Compound, Case, Functional, Remark, Result
glassy Ta2O5, "reaction Ta-O + HCl → Ta-Cl + H-O of one molecule with one Ta-O bond, single 1.89 Å bond picked for low TS energy, attacked Ta 5-fold coordinated by O, leaving O 2-fold coordinated by Ta, bond angle at that O 160°", PBE0-D3(BJ) on r²SCAN+rVV10 geometries, a learned potential made the glass; the attacked bond doesn't fully break, calculated gap of the cell at Γ (in the product) 5.21 eV
amorphous HfO2, "reaction Hf-O + H2S → Hf-SH + H-O of one molecule with one Hf-O bond, at one 2.12 Å bond picked for a low transition state, with the attacked Hf bonded to 7 O, and the leaving O to 3 Hf at angles of 103° and 141° to the bond", PBE0-D3(BJ) on r²SCAN+rVV10 geometries, a learned potential made the glass; the attacked bond doesn't fully break, calculated gap of the cell at Γ (in the product) 5.59 eV
glassy InGaZnO4, "reaction Ga-O + CH3OH → Ga-OCH3 + H-O of one molecule with one Ga-O bond, at one 1.85 Å bond picked as typical, with the attacked Ga bonded to 4 O, and the leaving O to 1 Ga, 1 Zn and 1 In at angles of 112° and 119° to the bond", r²SCAN+rVV10, a learned potential made the glass, calculated gap of the cell at Γ (before the molecule comes) 1.43 eV
glassy SnO2, "reaction Sn-O + CH3OH → Sn-OCH3 + H-O of one molecule with one Sn-O bond, at one 2.09 Å bond selected for low product energy, attacked Sn coordinated by 6 O, leaving O by 3 Sn, Sn–O–Sn angles of 106° and 124° to the breaking bond", r²SCAN+rVV10, a learned potential made the glass; a higher saddle may lie on the way, calculated gap of the cell at Γ (at the transition state) 1.29 eV
"BPSG (Si28B6P4O75 model, Si:B:P = 14:3:2)", "reaction B-O + CH3OH → B-OCH3 + H-O of one molecule with one B-O bond, attack on B in one BO3 unit, breaking a representative 1.36 Å bond to the O that bridges 1 B and 1 Si at 139°", r²SCAN+rVV10, the glass is a bond-switching model, "calculated gap of the cell at Γ (before the molecule comes) 5.61 eV; calculated gap of the cell at Γ (with the molecule beside it, before it reacts) 5.75 eV; calculated gap of the cell at Γ (at the transition state) 5.29 eV; calculated gap of the cell at Γ (in the product) 5.65 eV"
amorphous Hf2Si2O5N2, "reaction Hf-O + H2 → Hf-H + H-O of one molecule with one Hf-O bond, at one 2.11 Å bond picked as typical, with the attacked Hf bonded to 4 O and 2 N, and the leaving O to 1 Si and 2 Hf at angles of 97° and 100° to the bond", PBE0-D3(BJ) on r²SCAN+rVV10 geometries, a learned potential made the glass; the search may have missed a lower form, calculated gap of the cell at Γ (in the product) 5.12 eV
a-SiO_x with x = 1.5 (simulation cell: Si44O66), "reaction Si-O + H2 → Si-H + H-O of one molecule with one Si-O bond, single site selected for low E_TS, d(Si–O) = 1.66 Å, θ(Si–O–Si) = 147°, attacked Si bonded to 2 O + 2 Si, leaving O to 2 Si", PBE0-D3(BJ) on r²SCAN+rVV10 geometries, the glass is a bond-switching model, "calculated gap of the cell at Γ (before the molecule comes) 4.58 eV; calculated gap of the cell at Γ (with the molecule beside it, before it reacts) 4.59 eV; calculated gap of the cell at Γ (at the transition state) 4.59 eV; calculated gap of the cell at Γ (in the product) 4.60 eV"
glassy Al3O3N, "reaction Al-O + NH3 → Al-NH2 + H-O of one molecule with one Al-O bond, one representative 1.86 Å bond, attacked Al coordinated by 5 O and 1 N, leaving O by 3 Al at 129° and 140° to that bond", PBE0-D3(BJ) on r²SCAN+rVV10 geometries, a learned potential made the glass, "calculated gap of the cell at Γ (before the molecule comes) 5.35 eV; calculated gap of the cell at Γ (with the molecule beside it, before it reacts) 5.36 eV; calculated gap of the cell at Γ (at the transition state) 5.73 eV; calculated gap of the cell at Γ (in the product) 5.40 eV"